{"compound": "TaIr2.25Co0.75", "space_group": "Pm-3m", "system": "substitutionally disordered alloy", "method": "r²SCAN", "ΔEf [eV atom⁻¹]": -0.57}